First-principles data

| Crystal | Space group | Functional | Lowest plasmon energy for the most conductive or the average polarisation [eV] |
|---|---|---|---|
| Mg3 Pd3 Sb2 Sn1 | I-4m2, #119 | r²SCAN, for the best-conducting or the mean polarisation | 2.35 |